At the rVV10 level, VHf₂SeS₅ (Cm) shows a mean atomic volume of 21.7 Å³/atom.
At the r2SCAN+D3(BJ) level, C₃H₃IN₂O₃ (P2₁/m) (remark: doubtful) shows a harmonic mean of the directional hole effective masses of 2.098 m₀.
At the r2SCAN-L level, Sr4OSe3 (P4/mmm) shows a theoretical lowest direct band-gap energy E_dir of 1.982 eV.
At the PBEsol level, Sc₃ZnO (Cmcm) shows a frequency of the lowest Γ-point optical mode (negative values denote imaginary frequencies) of 110.4 cm⁻¹.